First-principles data

Crystal	Space group	Theory	Mixing energy relative to Ga2BP2As and Ga2BP2Sb in the I-4m2 structure [meV atom⁻¹]
Ga4B2P4SbAs	C222	PBEsol	6.324